First-principles data

Compound	Case	Theory	Remark	Film energy relative to the polar orthorhombic phase (Pca2_1) film [meV per formula unit]
monoclinic P21/c Hf0.5Zr0.5O2 co-doped with Y (6.25%) and Ta (6.25%) on the cation sublattice	film constrained in plane to the (001) net of the polar phase, biaxially strained by 0%, own lowest-energy orientation, alloy modeled by one Hf14Zr14Y2Ta2O64 SQS	r2SCAN meta-GGA	not checked against measurements	-41.4